{"compound": "monoclinic HfO₂", "system": "(1 1 0) slab, film thickness 3.6 Å", "method": "HSE", "surface energy [J/m²]": 1.19}